[HSE06-D3(BJ)//r²SCAN+rVV10] amorphous SiO₂ terminated by -OSi(CH₃)₃ at 2.1 nm⁻² and -OH at 2.1 nm⁻², etch step (*O)3Si(OSi(CH3)3) + HF(g) → (*O)2SiF(OSi(CH3)3) + *OH (HF breaking the Si-O back bond), reacting Si initially has O nearest neighbors at 1.59, 1.61, 1.65 and 1.65 Å and loses its bond to the one at 1.65 Å, 1.45 nm² cell (remark: one patch of a glass that a learned potential made; one site of one small amorphous model): calculated gap of the thin slab with its surface states (before the step) = 6.50 eV, highest occupied level of the slab (before the step, relative to vacuum) = -7.68 eV, lowest unoccupied level of the slab (before the step, relative to vacuum) = -1.18 eV, calculated gap of the thin slab with its surface states (at the transition state) = 6.29 eV, calculated gap of the thin slab with its surface states (with the products adsorbed) = 6.37 eV
[r²SCAN+rVV10] (100) silicon with a 2×1 dimer reconstruction and every dimer atom singly F-terminated, etch step F2(g) → F (on a further Si) + F (on the site's neighbour Ge and the site's own Si), with the surface's Ge-Si (the named bond) parted (the first reaction of F2 near the Si-Ge back bond of (*Ge)(*Si)(*SiF)SiF; Ge in place of one of the site's Si neighbours), lateral cell size: 1.18 nm² (remark: its k-points omit Γ, so the gap may be too wide): calculated gap of the thin slab with its surface states (before the step) = 1.43 eV, calculated gap of the thin slab with its surface states (with the products adsorbed) = 1.13 eV